TiOsFeAl (space group F-43m) / LDA / density of states within about 0.2 eV of the Fermi level: 0.922 states/eV per atom / mean Fermi velocity: 2.733 10⁵ m/s / spin polarisation near the Fermi level: -27.27 % / largest spin moment on one atom: 0.569 μB / magnetocrystalline anisotropy (positive for an easy axis): 0.000 meV/atom / magnetocrystalline anisotropy per volume (positive for an easy axis): 0.000 MJ/m³